| Formula | Space group | Functional | Remark | net magnetic moment μ [μB/atom] |
|---|---|---|---|---|
| La₇B₂N₉ | P3 | r²SCANh | - | 0.0 |
| holmium oxyfluoride | R-3m | DFT-r2SCAN | 4f moments left out | 0.0 |
| lithium hexafluoroiridate(IV) | P-31m | DFT-r2SCAN | - | 0.0 |
| LaH(CN₂) | P2₁/m | DFT-PBEsol | - | 0.0 |
| TlTi₂F₇ | I4/mmm | DFT-r2SCAN | - | 0.0 |
| CrSeI | I4₁md | DFT-PBE | - | 1.0 |
| RbZr₂F₉ | P321 | DFT-PBE | - | 0.0 |
| KMoO₃ | Pm-3m | r²SCAN+U | the magnetic order is undecided | 0.0 |
| TcMnSn₄ | I422 | DFT-r2SCAN | - | 0.6 |
| PdCrCl₆ | P2/c | r²SCAN+U | the magnetic order is undecided | 0.0 |
| CsClO4·H2O | P21 | r²SCAN+rVV10 | - | 0.0 |
| Ca5Hg3 | I4/mcm | DFT-PBE | - | 0.0 |
| Be2BrF3 | Ima2 | DFT-r2SCAN | - | 0.0 |
| Zn₂Co₃FeO₈ | R-3m | r²SCAN+U | - | 0.0 |
| LiBi₃O₆ | R3 | r²SCAN+D4 | - | 0.0 |
| AgGaSeS | Cc | DFT-PBE | - | 0.0 |